Computed values

| Formula | System | Theory | Remark | Mo-C bond length in the transition state (breaking bond) [Å] | Modulus of the imaginary harmonic frequency of the transition structure on a rigid slab [cm-1] | Q_ads^TS (Bader, net) [e] | ZPE difference between transition state and initial state [eV] |
|---|---|---|---|---|---|---|---|
| the reaction Mo(CO)6* → Mo(CO)5* + CO* on Si-terminated tetragonal MoSi2(112) precovered with 6.1 Cl per nm² | 1.65 nm² cell | rev-vdW-DF2 | the surface itself rearranges; the search may have missed a lower arrangement of the layer; may include a further rebuilding of the surface | 3.10 | 86 | -0.01 | -0.05 |
| the reaction MoHCp(CO)3* → MoHCp(CO)2* + CO* on Mo(110) precovered with 9.1 NH per nm² | 1.75 nm² cell | rev-vdW-DF2 | the layer has a lower arrangement that the search missed | 2.96 | 151 | -2.47 | -0.01 |